Relaxed structures from a DFT study of these cases:
- a Si vacancy with added 2 H near the interface of HfO2 on Si(001)
- a Si vacancy near the interface of HfO2 on Si(001)

They can include metastable forms and reference structures, such as a clean host or a free molecule. Learned potentials proposed many of the starting structures, and made any amorphous part.

A periodic cell (H6Hf39O90Si103, charge -2), relaxed in r2SCAN:
238
Lattice="10.8885 0 0 0 10.8885 0 -0.3885 -0.5417 31.6355" pbc="T T T"
O 1.355 9.345 0.15
O 1.201 4.139 0.271
Si 7.655 8.38 0.378
Si 0.178 10.468 0.389
Si 5.393 10.724 0.439
Si 2.416 3.063 0.536
Si 10.879 5.182 0.647
Si 7.468 3.173 0.735
Si 5.847 4.966 0.716
Si 2.419 8.217 0.683
Si 1.249 1.303 1.674
Si 9.348 9.467 1.69
Si 6.568 1.334 1.856
Si 9.321 4.02 1.93
Si 3.991 4.095 1.917
Si 6.713 6.788 1.891
Si 3.953 9.501 1.876
Si 1.16 6.741 1.958
Si 8.041 -0.03 3.116
Si 10.744 2.594 3.149
Si 2.569 0.008 3.177
Si 5.301 8.118 3.229
Si 10.649 8.142 3.198
Si 5.236 2.654 3.28
Si 2.605 5.433 3.266
Si 8.065 5.465 3.299
Si 9.377 1.291 4.55
Si 1.213 4.008 4.533
Si 1.175 9.512 4.523
Si 6.688 9.505 4.532
Si 3.898 1.311 4.627
Si 6.64 4.054 4.578
Si 3.929 6.795 4.624
Si 9.403 6.796 4.655
Si 10.72 -0.05 5.934
Si 5.313 -0.049 5.922
Si 8.016 2.675 5.908
Si 10.777 5.391 5.933
Si 2.535 8.158 5.926
Si 2.551 2.688 5.957
Si 5.282 5.405 5.96
Si 8.009 8.158 5.953
Si 1.193 1.319 7.288
Si 6.662 1.315 7.305
Si 3.917 4.048 7.333
Si 9.378 4.039 7.262
Si 1.22 6.764 7.32
Si 6.652 6.781 7.293
Si 3.929 9.495 7.274
Si 9.371 9.491 7.332
Si 2.573 -0.034 8.63
Si 10.73 2.689 8.629
Si 8.029 5.412 8.621
Si 5.272 8.125 8.639
Si 8.011 -0.043 8.701
Si 5.295 2.674 8.675
Si 2.568 5.414 8.712
Si 10.729 8.116 8.685
Si 3.898 1.315 10.027
Si 9.414 1.339 10.016
Si 1.16 4.034 10.037
Si 6.682 4.066 9.993
Si 9.362 6.739 10.04
Si 1.238 9.491 10.009
Si 6.608 9.463 10.036
Si 3.957 6.785 10.052
Si 8.08 2.739 11.338
Si 5.229 -0.067 11.393
Si -0.091 -0.016 11.372
Si 2.519 2.67 11.384
Si 5.328 5.404 11.381
Si 10.713 5.392 11.439
Si 7.948 8.056 11.389
Si 2.587 8.154 11.404
Si 6.698 1.331 12.552
Si 9.395 9.448 12.589
Si 3.876 4.086 12.66
Si 1.249 6.76 12.742
Si 1.244 1.304 12.845
Si 9.355 4.054 12.855
Si 6.651 6.678 12.859
Si 3.887 9.497 12.852
H 6.036 2.133 13.61
H 4.628 3.205 13.577
Si 8.044 -0.017 13.813
Si 10.701 8.12 13.976
Si 2.648 5.421 14.114
Si -0.1 2.712 14.194
Si 5.235 8.057 14.159
Si 2.625 0.025 14.31
Si 7.922 5.263 14.323
Si 6.678 9.59 15.164
Si 9.226 1.33 15.307
Si 9.466 6.723 15.384
Si 1.132 9.422 15.401
Si 4.096 1.38 15.568
Si 6.405 3.895 15.559
Si 1.366 4.063 15.553
Si 3.951 6.692 15.674
Si 8.138 8.327 16.408
Si 10.336 10.6 16.531
Si 1.991 7.622 16.639
Si 0.352 5.861 16.694
Si 5.534 -0.006 16.766
Si 7.619 2.299 16.776
Si 3.007 2.92 16.923
Si 5.227 5.156 17.139
O 9.19 9.484 17.197
O 7.027 7.644 17.346
O 6.686 1.034 17.394
O 4.073 4.01 17.724
O 10.598 0.433 18.007
H 8.39 2.769 17.961
O 5.057 9.842 18.008
H 2.142 8.047 18.053
O -0.01 5.441 18.225
O 2.389 2.396 18.383
O 5.756 5.789 18.591
Hf 5.982 8.005 19.001
Hf 9.212 10.247 19.272
Hf 0.983 1.403 19.429
O 7.708 9 19.422
O 1.673 10.309 19.537
O 3.903 7.902 19.59
Hf 3.681 10.006 19.674
O 10.566 2.851 19.785
O 8.076 0.905 19.901
O 4.295 1.082 19.943
Hf 10.104 4.875 19.937
O 8.574 6.182 19.855
O 5.942 3.032 20.032
Hf 3.893 3.198 20.075
O 10.112 8.768 20.276
Hf 6.808 4.995 20.416
O 2.457 4.585 20.477
O 8.48 3.795 20.616
Hf 6.222 0.958 20.75
O 5.466 9.771 20.651
O 10.477 0.392 20.776
O 6.511 7.177 20.776
O 4.796 5.094 21.037
O 2.048 1.975 21.068
Hf 3.326 6.632 21.115
Hf 8.386 7.871 21.162
Hf 9.201 2.037 21.348
O 0.324 5.278 21.535
Hf 0.846 9.595 21.451
O 1.496 7.656 21.571
O 2.93 10.094 21.629
O 7.616 9.896 21.901
O 7.307 1.98 22.17
O 4.002 2.919 22.194
Hf 1.662 3.808 22.257
O 4.391 7.684 22.333
O 9.118 6.349 22.422
O 6.877 4.955 22.483
O 5.249 0.527 22.644
O -0.236 2.831 22.559
Hf 3.21 0.912 22.688
Hf 5.693 9.116 22.715
O 10.145 8.729 22.822
O 3.018 5.448 22.925
Hf 0.143 6.767 22.979
Hf 4.991 4.528 23.177
O 1.023 -0.277 23.282
O 7.399 7.97 23.271
O 9.191 0.786 23.414
O 2.032 2.251 23.675
Hf 8.608 9.762 23.706
Hf 7.807 6.016 24
Hf 0.197 1.482 24.069
Hf 6.782 1.502 24.064
O 0.85 5.05 24.054
O 1.622 7.736 24.339
O 5.962 3.251 24.38
O 6.647 10.372 24.432
O 3.298 -0.235 24.465
O 5.696 5.992 24.507
O 4.954 8.59 24.746
O 9.924 6.664 24.837
Hf 2.606 5.998 24.927
O 3.638 4.239 25.078
O 8.532 4.422 25.205
Hf 1.655 9.6 25.219
O 0.232 2.864 25.53
O 5.126 1.35 25.593
O 8.839 9.618 25.705
O 0.727 0.413 25.795
O 7.977 1.52 25.77
Hf 10.501 4.81 25.75
O 7.634 7.028 25.854
Hf 4.789 10.284 25.856
Hf 5.657 7.258 26.081
Hf 4.37 3.003 26.386
O 1.398 5.652 26.535
O 3.645 6.828 26.487
Hf 9.395 7.776 26.556
O 0.334 8.722 26.716
Hf 7.786 3.293 26.835
O 3.056 9.491 26.759
O 5.926 4.192 26.887
O 6.224 9.209 27.045
Hf 7.995 -0.124 27.299
Hf 0.469 1.831 27.345
O 2.497 2.696 27.336
O 9.762 3.383 27.352
O 9.889 5.998 27.508
O 4.491 0.333 27.931
O 9.813 0.496 27.857
O 7.1 1.717 28.029
Hf 2.307 6.654 28.097
O 6.091 6.741 28.113
O 8.887 8.897 28.214
O 1.43 0.22 28.543
O 7.817 4.341 28.735
O 3.659 5.293 28.685
Hf -0.076 9.719 28.665
O 4.721 2.959 28.765
Hf 3.117 9.925 28.754
Hf 5.844 4.894 28.871
Hf 10.075 4.625 29.011
O 1.641 8.452 28.974
O 0.519 2.973 29.088
Hf 2.495 3.616 29.149
O 6.938 -0.433 29.183
O 1.185 5.361 29.18
Hf 6.377 8.49 29.167
Hf 5.625 1.172 29.271
O 4.402 8.492 29.275
O 7.498 7.361 30.485
O 10.222 10.222 30.508
O 4.475 0.016 30.681
O 2.775 2.422 30.731
O 5.376 4.861 30.796
H 7.291 2.29 30.893
O 9.772 5.105 30.915
H 2.681 6.997 31.162
O 6.116 9.029 31.591

A periodic cell (H6Hf39O90Si103, charge -2), relaxed in r2SCAN:
238
Lattice="10.8885 0 0 0 10.8885 0 -0.3885 -0.5417 31.6355" pbc="T T T"
O 1.333 9.341 0.149
O 1.189 4.138 0.259
Si 7.637 8.375 0.373
Si 0.162 10.471 0.393
Si 5.362 10.708 0.424
Si 2.405 3.066 0.532
Si 10.869 5.181 0.646
Si 7.446 3.172 0.727
Si 5.829 4.968 0.715
Si 2.396 8.213 0.682
Si 1.238 1.304 1.672
Si 9.327 9.468 1.683
Si 6.542 1.328 1.836
Si 9.306 4.016 1.921
Si 3.973 4.1 1.915
Si 6.699 6.787 1.89
Si 3.932 9.494 1.875
Si 1.144 6.738 1.962
Si 8.018 -0.031 3.107
Si 10.729 2.593 3.144
Si 2.553 0.007 3.174
Si 5.285 8.115 3.227
Si 10.63 8.142 3.194
Si 5.217 2.652 3.267
Si 2.588 5.433 3.27
Si 8.053 5.462 3.293
Si 9.358 1.29 4.541
Si 1.195 4.005 4.534
Si 1.158 9.51 4.518
Si 6.67 9.505 4.528
Si 3.881 1.312 4.62
Si 6.624 4.05 4.565
Si 3.915 6.793 4.625
Si 9.388 6.794 4.653
Si 10.704 -0.05 5.927
Si 5.295 -0.045 5.915
Si 7.999 2.675 5.9
Si 10.76 5.388 5.934
Si 2.521 8.158 5.923
Si 7.992 8.155 5.949
Si 2.535 2.686 5.957
Si 5.27 5.399 5.955
Si 1.173 1.317 7.289
Si 6.646 1.317 7.298
Si 3.907 4.042 7.331
Si 9.359 4.033 7.26
Si 1.213 6.757 7.317
Si 6.638 6.777 7.29
Si 3.915 9.501 7.266
Si 9.359 9.489 7.324
Si 2.562 -0.03 8.629
Si 10.715 2.693 8.63
Si 8.009 5.402 8.622
Si 5.251 8.121 8.626
Si 7.998 -0.04 8.69
Si 5.283 2.669 8.677
Si 2.562 5.41 8.711
Si 10.72 8.114 8.674
Si 3.875 1.325 10.034
Si 9.388 1.344 10.015
Si 1.175 4.012 10.039
Si 6.644 4.08 10.005
Si 9.358 6.73 10.026
Si 3.96 6.773 10.05
Si 1.227 9.489 10.001
Si 6.595 9.462 10.014
Si 8.042 2.741 11.343
Si 5.22 -0.07 11.374
Si -0.102 -0.011 11.355
Si 2.574 2.723 11.428
Si 5.237 5.338 11.417
Si 10.734 5.392 11.415
Si 2.579 8.138 11.386
Si 7.936 8.05 11.358
Si 6.676 1.314 12.566
Si 9.4 9.425 12.561
Si 1.29 6.718 12.746
Si 1.244 1.317 12.808
Si 4.069 3.862 12.82
Si 9.379 4.043 12.817
Si 6.61 6.68 12.798
Si 3.882 9.484 12.827
H 5.941 2.004 13.65
Si 8.041 -0.053 13.787
Si -0.159 8.106 13.944
Si 2.715 5.317 14.047
Si 5.231 8.05 14.146
Si -0.096 2.707 14.183
Si 8.01 5.367 14.227
Si 2.595 0.006 14.265
H 5.566 3.642 14.699
Si 6.669 9.581 15.162
Si 9.234 1.29 15.27
Si 9.495 6.76 15.394
Si 1.133 9.413 15.397
Si 1.375 4.061 15.531
Si 4.014 1.32 15.593
Si 3.919 6.675 15.628
Si 6.621 4.079 15.687
Si 8.13 8.335 16.418
Si 10.343 10.594 16.534
Si 1.992 7.61 16.63
Si 0.364 5.846 16.692
Si 5.507 -0.022 16.755
Si 7.644 2.235 16.752
Si 2.979 2.908 16.915
Si 5.167 5.215 17.155
O 9.19 9.487 17.204
O 6.652 1.046 17.377
O 7.037 7.628 17.36
O 4.083 4.003 17.666
H 8.398 2.784 17.913
O 10.598 0.44 18.005
H 2.178 8.039 18.038
O 5.072 9.835 18.019
O -0.022 5.427 18.217
O 2.397 2.43 18.409
O 5.728 5.805 18.594
Hf 5.985 8.02 19.011
Hf 9.219 10.252 19.279
Hf 0.987 1.414 19.431
O 7.713 9.008 19.424
O 1.674 10.318 19.538
O 3.904 7.911 19.599
Hf 3.681 10.013 19.68
O 10.563 2.854 19.786
O 8.076 0.914 19.893
O 4.302 1.086 19.945
Hf 10.104 4.88 19.943
O 8.57 6.183 19.856
O 5.944 3.041 20.034
Hf 3.894 3.2 20.096
O 10.116 8.772 20.283
Hf 6.81 4.999 20.435
O 2.463 4.594 20.483
O 8.481 3.798 20.621
O 5.47 9.775 20.655
O 10.478 0.398 20.777
Hf 6.226 0.957 20.756
O 6.513 7.181 20.78
O 4.799 5.101 21.049
O 2.048 1.98 21.074
Hf 3.329 6.642 21.126
Hf 8.386 7.88 21.17
Hf 9.203 2.039 21.354
O 0.327 5.288 21.538
Hf 0.85 9.604 21.458
O 1.5 7.664 21.576
O 2.934 10.098 21.631
O 7.623 9.905 21.9
O 7.309 1.98 22.175
O 4.003 2.924 22.2
Hf 1.663 3.819 22.264
O 4.396 7.692 22.343
O 9.122 6.358 22.424
O 6.883 4.957 22.492
O 5.247 0.53 22.648
O -0.235 2.841 22.56
Hf 3.205 0.913 22.7
Hf 5.697 9.126 22.726
O 10.154 8.74 22.831
O 3.019 5.457 22.932
Hf 0.147 6.777 22.985
Hf 4.991 4.538 23.19
O 1.035 -0.256 23.277
O 7.405 7.979 23.271
O 9.199 0.793 23.413
O 2.034 2.265 23.681
Hf 8.613 9.772 23.713
Hf 7.815 6.024 24.009
Hf 0.2 1.494 24.075
Hf 6.782 1.507 24.074
O 0.852 5.059 24.059
O 1.625 7.747 24.343
O 5.955 3.254 24.385
O 6.656 10.377 24.429
O 3.299 -0.226 24.473
O 5.706 6.002 24.511
O 9.927 6.673 24.841
O 4.959 8.603 24.753
Hf 2.607 6.011 24.938
O 3.644 4.254 25.085
O 8.536 4.431 25.212
Hf 1.656 9.606 25.235
O 0.238 2.875 25.535
O 5.132 1.353 25.602
O 8.842 9.628 25.71
O 0.725 0.422 25.796
O 7.979 1.527 25.773
Hf 10.507 4.822 25.759
O 7.641 7.043 25.853
Hf 4.782 10.291 25.874
Hf 5.664 7.269 26.086
Hf 4.377 3.012 26.39
O 1.403 5.671 26.545
O 3.652 6.844 26.489
Hf 9.401 7.786 26.564
O 0.337 8.732 26.719
Hf 7.795 3.297 26.845
O 3.05 9.508 26.772
O 5.936 4.196 26.891
O 6.225 9.215 27.05
Hf 7.998 -0.122 27.31
O 2.504 2.705 27.337
Hf 0.474 1.84 27.35
O 9.77 3.394 27.357
O 9.891 6.008 27.513
O 4.495 0.336 27.94
O 9.814 0.509 27.86
O 7.099 1.716 28.033
Hf 2.329 6.676 28.112
O 6.104 6.743 28.111
O 8.893 8.909 28.217
O 1.432 0.233 28.547
O 7.823 4.341 28.74
O 3.671 5.297 28.678
Hf -0.073 9.732 28.675
O 4.729 2.962 28.766
Hf 3.119 9.941 28.786
Hf 5.853 4.899 28.876
Hf 10.088 4.638 29.017
O 1.637 8.47 28.985
O 0.528 2.985 29.088
O 6.932 -0.434 29.192
Hf 2.504 3.626 29.151
O 1.198 5.376 29.183
O 4.374 8.456 29.241
Hf 6.358 8.489 29.175
Hf 5.63 1.177 29.281
O 7.485 7.356 30.478
O 10.215 10.238 30.51
O 4.431 -0.023 30.65
O 2.775 2.426 30.729
O 5.366 4.869 30.794
H 7.265 2.296 30.88
O 9.77 5.118 30.914
H 2.658 6.995 31.159
O 6.085 9.013 31.567

A periodic cell (H6Hf39O90Si103, charge -1, net moment 1 μB), relaxed in r2SCAN:
238
Lattice="10.8885 0 0 0 10.8885 0 -0.3885 -0.5417 31.6355" pbc="T T T"
O 1.349 9.344 0.151
O 1.201 4.138 0.268
Si 7.651 8.375 0.373
Si 0.174 10.469 0.391
Si 5.38 10.712 0.428
Si 2.416 3.063 0.531
Si 10.879 5.18 0.646
Si 7.464 3.172 0.725
Si 5.842 4.965 0.714
Si 2.412 8.213 0.678
Si 1.249 1.303 1.67
Si 9.342 9.465 1.684
Si 6.56 1.33 1.838
Si 9.318 4.016 1.923
Si 3.989 4.094 1.914
Si 6.711 6.785 1.887
Si 3.947 9.494 1.872
Si 1.158 6.739 1.956
Si 8.034 -0.031 3.103
Si 10.742 2.592 3.141
Si 2.567 0.007 3.17
Si 5.299 8.115 3.222
Si 10.646 8.141 3.191
Si 5.235 2.65 3.269
Si 2.603 5.433 3.261
Si 8.064 5.461 3.291
Si 9.373 1.289 4.537
Si 1.21 4.007 4.524
Si 1.173 9.511 4.512
Si 6.686 9.505 4.521
Si 3.896 1.31 4.617
Si 6.639 4.05 4.566
Si 3.927 6.794 4.616
Si 9.401 6.794 4.646
Si 10.717 -0.051 5.921
Si 5.312 -0.048 5.91
Si 2.549 2.688 5.944
Si 8.017 2.673 5.897
Si 5.281 5.401 5.946
Si 10.775 5.39 5.923
Si 2.533 8.158 5.915
Si 8.007 8.157 5.94
Si 1.19 1.319 7.275
Si 6.662 1.314 7.292
Si 3.914 4.048 7.319
Si 9.379 4.037 7.252
Si 1.217 6.765 7.306
Si 6.651 6.777 7.276
Si 3.928 9.497 7.259
Si 9.372 9.489 7.317
Si 2.57 -0.034 8.615
Si 10.731 2.688 8.619
Si 8.03 5.412 8.606
Si 5.272 8.125 8.616
Si 8.014 -0.044 8.684
Si 5.293 2.674 8.656
Si 2.565 5.416 8.696
Si 10.728 8.117 8.672
Si 3.9 1.312 10.006
Si 9.414 1.337 10.002
Si 1.163 4.036 10.025
Si 6.677 4.07 9.972
Si 9.364 6.737 10.027
Si 3.948 6.798 10.026
Si 1.235 9.494 9.995
Si 6.617 9.453 10.011
Si 8.074 2.741 11.315
Si 5.322 5.42 11.344
Si 5.235 -0.08 11.355
Si -0.092 -0.017 11.362
Si 2.526 2.668 11.367
Si 10.715 5.394 11.429
Si 7.955 8.055 11.377
Si 2.582 8.158 11.39
Si 6.707 1.308 12.515
Si 3.874 4.109 12.625
Si 9.402 9.443 12.586
Si 1.25 6.763 12.734
Si 1.244 1.315 12.829
Si 9.353 4.043 12.833
Si 6.633 6.687 12.835
Si 3.898 9.499 12.828
H 4.683 3.265 13.523
H 5.987 2.068 13.559
Si 8.044 -0.023 13.802
Si 10.711 8.123 13.981
Si 2.645 5.418 14.103
Si -0.105 2.712 14.185
Si 5.231 8.064 14.153
Si 2.657 0.055 14.277
Si 7.903 5.257 14.28
Si 6.68 9.589 15.159
Si 9.239 1.309 15.295
Si 9.441 6.717 15.393
Si 1.161 9.444 15.415
Si 1.344 4.076 15.539
Si 4.119 1.425 15.634
Si 6.434 3.879 15.662
Si 3.936 6.702 15.661
Si 8.125 8.329 16.423
Si 10.341 10.594 16.547
Si 1.982 7.621 16.648
Si 0.332 5.862 16.703
Si 5.565 -0.018 16.785
Si 7.667 2.248 16.802
Si 2.961 2.965 16.943
Si 5.163 5.181 17.161
O 9.202 9.467 17.195
O 7.002 7.648 17.344
O 6.736 0.995 17.415
O 4.012 4.055 17.728
O 10.586 0.432 18.015
H 8.43 2.777 17.963
O 5.033 9.848 17.994
H 2.153 8.032 18.061
O -0.018 5.426 18.225
O 2.358 2.375 18.362
O 5.744 5.792 18.582
Hf 5.974 8.008 19.024
Hf 9.211 10.245 19.291
O 7.707 8.998 19.415
Hf 0.976 1.401 19.456
O 1.666 10.303 19.541
O 3.9 7.9 19.59
Hf 3.672 10.006 19.695
O 10.559 2.847 19.793
O 8.076 0.906 19.91
O 4.305 1.077 19.929
O 8.568 6.172 19.853
O 5.947 3.03 20.029
Hf 10.1 4.871 19.956
Hf 3.9 3.191 20.133
O 10.107 8.763 20.288
Hf 6.811 4.984 20.438
O 2.455 4.577 20.49
O 8.482 3.791 20.64
O 5.471 9.758 20.643
O 10.474 0.387 20.787
Hf 6.223 0.941 20.764
O 6.51 7.164 20.775
O 4.795 5.083 21.045
O 2.058 1.974 21.076
Hf 3.324 6.631 21.13
Hf 8.382 7.869 21.174
Hf 9.196 2.029 21.373
O 0.324 5.282 21.544
Hf 0.845 9.591 21.467
O 1.5 7.655 21.577
O 2.933 10.089 21.635
O 7.618 9.896 21.897
O 7.297 1.972 22.183
O 4.016 2.906 22.215
Hf 1.655 3.814 22.277
O 4.396 7.684 22.337
O 9.12 6.353 22.423
O 6.879 4.951 22.494
O 5.24 0.506 22.646
O -0.235 2.835 22.566
Hf 3.199 0.897 22.72
Hf 5.694 9.118 22.734
O 10.156 8.736 22.835
O 3.02 5.449 22.933
Hf 0.144 6.771 22.992
Hf 4.993 4.532 23.201
O 1.041 -0.258 23.278
O 7.404 7.972 23.268
O 9.199 0.787 23.407
O 2.031 2.261 23.685
Hf 8.61 9.767 23.716
Hf 7.815 6.017 24.012
Hf 0.198 1.486 24.083
Hf 6.777 1.501 24.085
O 0.852 5.052 24.061
O 1.623 7.741 24.344
O 5.957 3.252 24.4
O 6.658 10.37 24.431
O 3.296 -0.236 24.482
O 5.706 5.998 24.513
O 9.925 6.667 24.841
O 4.958 8.597 24.753
Hf 2.607 6.006 24.941
O 3.644 4.249 25.085
O 8.536 4.425 25.212
Hf 1.654 9.596 25.245
O 0.239 2.869 25.539
O 5.128 1.345 25.6
O 8.848 9.623 25.709
O 0.723 0.413 25.8
O 7.984 1.523 25.771
Hf 10.506 4.814 25.762
O 7.64 7.039 25.854
Hf 4.783 10.283 25.88
Hf 5.663 7.263 26.09
Hf 4.379 3.008 26.391
O 1.402 5.665 26.545
O 3.651 6.838 26.491
Hf 9.399 7.779 26.567
O 0.339 8.722 26.726
Hf 7.794 3.296 26.847
O 3.052 9.496 26.777
O 5.935 4.197 26.892
O 6.226 9.21 27.05
Hf 8.002 -0.123 27.309
O 2.505 2.702 27.338
Hf 0.476 1.835 27.356
O 9.769 3.389 27.36
O 9.89 6.001 27.513
O 4.493 0.332 27.94
O 9.816 0.503 27.864
O 7.098 1.714 28.028
Hf 2.321 6.669 28.112
O 6.104 6.742 28.113
O 8.891 8.904 28.218
O 1.433 0.227 28.55
O 7.822 4.338 28.742
O 3.669 5.297 28.683
Hf -0.072 9.726 28.676
O 4.729 2.961 28.764
Hf 3.121 9.933 28.787
Hf 5.852 4.898 28.876
Hf 10.086 4.632 29.018
O 1.641 8.463 28.99
O 0.529 2.98 29.092
O 6.936 -0.433 29.19
Hf 2.505 3.623 29.151
O 1.195 5.371 29.184
Hf 6.371 8.488 29.172
Hf 5.629 1.175 29.277
O 4.39 8.468 29.259
O 7.496 7.355 30.481
O 10.218 10.232 30.513
O 4.448 -0.012 30.663
O 2.783 2.423 30.73
O 5.368 4.864 30.797
H 7.288 2.294 30.882
O 9.773 5.113 30.918
H 2.675 6.995 31.157
O 6.105 9.018 31.58

A periodic cell (H6Hf39O90Si103), relaxed in r2SCAN:
238
Lattice="10.8885 0 0 0 10.8885 0 -0.3885 -0.5417 31.6355" pbc="T T T"
O 1.392 9.366 0.154
O 1.248 4.161 0.272
Si 7.682 8.385 0.375
Si 0.203 10.476 0.4
Si 5.415 10.723 0.44
Si 2.449 3.071 0.543
Si 0.023 5.189 0.65
Si 7.504 3.179 0.728
Si 5.878 4.968 0.719
Si 2.447 8.226 0.68
Si 1.28 1.313 1.678
Si 9.377 9.47 1.697
Si 6.602 1.34 1.847
Si 9.357 4.022 1.929
Si 4.032 4.098 1.93
Si 6.747 6.793 1.889
Si 3.983 9.502 1.879
Si 1.192 6.751 1.958
Si 8.075 -0.017 3.115
Si 2.606 0.016 3.174
Si 10.781 2.604 3.151
Si 5.338 8.125 3.227
Si 10.687 8.151 3.204
Si 5.287 2.656 3.288
Si 2.642 5.448 3.266
Si 8.108 5.473 3.292
Si 1.252 4.019 4.531
Si 1.217 9.522 4.525
Si 6.723 9.517 4.526
Si 3.938 1.313 4.624
Si 9.418 1.302 4.55
Si 6.701 4.061 4.581
Si 3.97 6.807 4.625
Si 9.443 6.8 4.655
Si 5.352 -0.041 5.924
Si 10.765 -0.034 5.93
Si 2.595 2.697 5.947
Si 8.088 2.696 5.928
Si -0.065 5.401 5.936
Si 5.327 5.407 5.946
Si 2.582 8.174 5.934
Si 8.046 8.167 5.938
Si 1.244 1.333 7.287
Si 6.699 1.343 7.288
Si 9.471 4.048 7.307
Si 3.961 4.055 7.319
Si 1.266 6.772 7.32
Si 6.697 6.78 7.272
Si 3.973 9.509 7.295
Si 9.41 9.503 7.307
Si 2.616 0.001 8.647
Si 8.078 5.43 8.611
Si 5.314 8.102 8.629
Si 8.052 -0.016 8.655
Si -0.027 2.709 8.691
Si 5.332 2.694 8.67
Si 2.621 5.413 8.708
Si 10.769 8.137 8.661
Si 9.458 1.352 9.974
Si 6.712 4.1 9.977
Si 9.421 6.753 10.017
Si 1.265 9.512 9.99
Si 6.659 9.47 9.962
Si 3.947 1.355 10.056
Si 3.987 6.768 10.058
Si 1.347 4.033 10.151
Si 5.259 -0.109 11.317
Si -0.059 0.021 11.341
Si 8.113 2.752 11.274
Si 8.017 8.128 11.322
Si -0.113 5.398 11.409
Si 5.39 5.425 11.417
Si 2.593 8.144 11.367
Si 2.797 2.732 11.626
Si 6.719 1.31 12.428
Si 9.425 9.494 12.572
Si 1.278 6.756 12.731
Si 1.241 1.371 12.813
Si 9.371 4.078 12.778
Si 6.678 6.823 12.77
Si 3.885 9.491 12.79
Si 4.294 4.161 13.083
H 5.897 2.131 13.347
Si 8.033 0.018 13.788
Si 10.664 8.085 13.951
Si 7.928 5.373 14.149
Si 5.206 8.097 14.141
Si 2.456 -0.091 14.191
Si -0.134 2.757 14.168
Si 2.684 5.469 14.16
H 4.66 1.855 14.728
Si 6.644 9.634 15.123
Si 6.139 4.115 15.15
Si 9.139 1.422 15.28
Si 9.393 6.746 15.41
Si 0.98 9.443 15.413
Si 1.289 4.136 15.52
Si 3.754 1.161 15.689
Si 3.834 6.852 15.708
Si 7.309 2.418 16.433
Si 8.058 8.37 16.405
Si 10.207 -0.207 16.546
Si 5.46 -0.047 16.747
Si 0.284 5.895 16.728
Si 1.868 7.71 16.705
Si 2.841 2.978 16.913
Si 5.058 5.246 17.034
O 6.468 1.201 17.198
O 9.1 9.527 17.184
O 6.936 7.658 17.295
H 7.823 3.299 17.527
O 3.994 4.025 17.531
O 10.537 0.439 18.022
O 5.018 9.855 17.994
H 2.025 8.143 18.112
O -0.048 5.412 18.233
O 2.307 2.381 18.341
O 5.727 5.722 18.459
Hf 5.935 7.984 19
Hf 9.174 10.227 19.306
O 7.67 8.968 19.393
Hf 0.948 1.393 19.468
O 1.631 10.297 19.545
O 3.87 7.871 19.56
Hf 3.637 9.98 19.718
O 10.524 2.833 19.781
O 8.539 6.144 19.834
O 8.025 0.898 19.852
O 4.274 1.047 19.914
O 5.915 2.995 20.032
Hf 10.073 4.854 19.969
Hf 3.879 3.16 20.189
O 10.065 8.74 20.304
Hf 6.78 4.944 20.406
O 2.429 4.556 20.485
O 8.452 3.768 20.632
O 5.445 9.723 20.635
O 6.469 7.107 20.713
O 10.433 0.373 20.781
Hf 6.195 0.904 20.762
O 4.769 5.054 21.017
O 2.035 1.959 21.076
Hf 3.299 6.611 21.127
Hf 8.328 7.837 21.155
Hf 9.165 2.008 21.369
O 0.303 5.274 21.547
Hf 0.813 9.576 21.477
O 1.482 7.645 21.569
O 2.912 10.061 21.64
O 7.597 9.893 21.872
O 7.271 1.939 22.17
O 3.994 2.884 22.228
Hf 1.623 3.809 22.287
O 4.387 7.663 22.318
O 9.104 6.355 22.409
O 6.86 4.952 22.466
O 5.204 0.48 22.64
O -0.271 2.822 22.555
Hf 3.157 0.87 22.744
Hf 5.659 9.117 22.744
O 3.006 5.435 22.926
O 10.162 8.741 22.859
Hf 0.127 6.767 22.996
Hf 4.986 4.527 23.203
O 7.372 7.959 23.228
O 1.041 -0.241 23.26
O 9.176 0.769 23.398
O 1.998 2.259 23.684
Hf 8.587 9.751 23.706
Hf 7.8 6.005 24.003
Hf 0.166 1.479 24.088
Hf 6.763 1.49 24.085
O 0.837 5.042 24.056
O 1.614 7.732 24.34
O 5.961 3.248 24.376
O 6.639 10.356 24.423
O 3.275 -0.244 24.495
O 5.695 5.991 24.504
O 9.909 6.657 24.834
O 4.934 8.589 24.751
Hf 2.596 5.992 24.941
O 3.639 4.237 25.085
O 8.52 4.42 25.203
Hf 1.635 9.58 25.26
O 0.221 2.86 25.539
O 5.114 1.343 25.594
O 8.838 9.618 25.698
O 0.7 0.401 25.794
O 7.974 1.519 25.76
Hf 10.489 4.806 25.763
O 7.625 7.045 25.829
Hf 4.771 10.279 25.887
Hf 5.65 7.257 26.092
Hf 4.36 2.998 26.406
O 1.387 5.656 26.538
O 3.639 6.823 26.489
Hf 9.384 7.774 26.563
O 0.327 8.707 26.727
Hf 7.779 3.293 26.845
O 3.041 9.482 26.781
O 5.921 4.195 26.884
O 6.214 9.204 27.041
Hf 7.994 -0.124 27.303
O 2.487 2.698 27.344
Hf 0.463 1.828 27.36
O 9.756 3.384 27.357
O 9.871 5.995 27.507
O 4.477 0.329 27.938
O 9.805 0.495 27.867
O 7.087 1.711 28.017
Hf 2.302 6.657 28.109
O 6.097 6.742 28.112
O 8.875 8.898 28.212
O 1.422 0.217 28.546
O 7.809 4.335 28.739
O 3.653 5.293 28.692
Hf -0.083 9.72 28.683
O 4.718 2.959 28.753
Hf 3.112 9.921 28.79
Hf 5.836 4.895 28.874
Hf 10.065 4.626 29.02
O 1.635 8.454 28.987
O 0.511 2.971 29.098
O 6.931 -0.432 29.177
Hf 2.486 3.618 29.161
O 1.175 5.363 29.177
Hf 6.383 8.487 29.177
Hf 5.619 1.172 29.274
O 4.402 8.485 29.276
O 7.519 7.363 30.482
O 10.227 10.222 30.523
O 4.476 0.004 30.681
O 2.799 2.421 30.733
O 5.384 4.86 30.799
H 7.327 2.298 30.886
O 9.788 5.106 30.925
H 2.705 7.006 31.157
O 6.139 9.03 31.584
